First-principles data

Within DFT-LDA, Nb2Ag [P4/nmm] is found to have a volume per atom of 16.9 Å³ per atom.

BaSrHgP2 [Cmc2_1] was studied in r2SCAN meta-GGA (remark: without LO-TO splitting), where its highest Γ-point phonon frequency equals 252 cm^-1.

Within r2SCAN meta-GGA, MgTe [R3m] (+1% biaxial strain in the (0001) plane, other dimensions held) is found to have an E(ε) − E(0) of 1.809 meV/atom and an average in-plane stress (tensile positive) of 0.839 GPa.

Ga2B2NAs3 [Cm] was studied in HSE06 hybrid DFT, where its enthalpy of formation equals 0.10 eV atom⁻¹.

ordered Ga0.5Al0.5P0.5Sb0.5 [I2_12_12_1] was studied in DFT (PBEsol) (remark: without LO-TO splitting), where its highest Γ-point phonon frequency equals 382 cm^-1.

Pb2MgSSe2 [Imm2] was studied in HSE06 hybrid DFT, where its calculated minimum direct energy gap equals 1.699 eV.

Al4NAs2P [P3m1] was studied in GFN1-xTB (tight binding), where its B0 equals 72 GPa.

AlInGa4P2As4 [C222] was studied in HSEsol, where its volume per atom equals 22.3 Å³ per atom.

Within rMS-RPBEl, PtCu3 [Pm-3m] (at 3 GPa) (remark: doubtful) is found to have a mean magnitude of the group velocity on the Fermi surface of 5.406 10⁵ m/s.

LaLuNb2O8 [I-4] was studied in DFT (PBEsol) (remark: doubtful: two programs disagree under PBEsol), where its electron effective mass equals 3.68 m_0.

Within r2SCAN meta-GGA, Ta5Fe [P4/mmm] is found to have a length of lattice vector a of 3.204 Å, a unit cell dimension c of 9.857 Å, a mass per unit volume of 15.77 g/cm³ and a mean nearest-neighbor separation of 2.772 Å.

Ta5V [P4/mmm] was studied in HSE06 hybrid DFT, where its calculated band gap equals 0.00 eV.

HfAuCu4 [F-43m] (+2% biaxial strain in the (001) plane, other dimensions held) was studied in DFT (PBEsol), where its minimum optical phonon frequency ω_min at the Γ point (imaginary modes negative) equals 88.37 cm^-1.

Within PET-OMat-S (machine-learned potential), K2TlIn3Br6 [C2] is found to have a B0 of 15 GPa.

Within LMBJ, Mg3Cd2ZnSe6 [P3m1] is found to have a calculated band gap of 2.46 eV.

Ca3BBiO3 [P6_3/mmc] was studied in RS-DDH, where its calculated minimum direct energy gap equals 2.896 eV.